Computed values

| Compound | Case | Theory | Remark | Result |
|---|---|---|---|---|
| amorphous SiO2 with 2.1 OSiMe3 and 2.1 OH per nm² | Ru atom (in O4Ru; bonded to 4 O) of reacted RuO4 (turned into CH3O4Ru (with CH3 from the slab, on Si)), coverage 0.69 per nm² | PBEsol ΔSCF on r²SCAN+rVV10 geometries | its lab check passed, but had no case like this; one small patch, and a learned potential made the glass; the surface is metastable, as it has a lower form; its calibration, in a metal, may not carry over; other products may be lower; less sure, as electrons probably drifted into a level that the hole pulls down; functionals disagree widely; less sure for a transition metal in a compound | core-level Ru 3d5/2 binding energy (from the vacuum level of the adsorbate-free surface, calibrated to one measured line) 289.97 eV |
| clean (001) surface of monoclinic HfO2 | ordered monolayer of the thiol C12H23F3S (R-SH → RS* + H*, R = 12,12,12-trifluorododecyl, H* on a surface anion), 2.53 molecules per nm², 2 per cell | r²SCAN+rVV10 on rev-vdW-DF2 geometries | not checked against measurements; includes a rearrangement of the surface | reaction energy per molecule (from the uncoated surface and the gas, negative if favourable) -2.78 eV |
| a-InGaZnO4 (cooling rate 270 K/ps) | O atom (bonded to 2 In, 1 Ga and 1 Zn; 2.70 Å from the defect) at interstitial H (charge -1; as H on metal; nearest metals Zn at 1.7 Å, In at 1.8 Å, Ga at 3.0 Å, Zn at 3.0 Å and Ga at 3.5 Å) | r2SCAN | not checked against measurements; a learned potential made the glass; usually not the lowest form at this charge; without the cell's charged background, about 0.2 eV higher per unit of positive charge; with the core hole its sign may differ | initial-state O 1s binding-energy shift (relative to its element's mean in the defect-free film) 0.37 eV; initial-state O 1s binding-energy shift (relative to the same atom without the defect) -0.18 eV |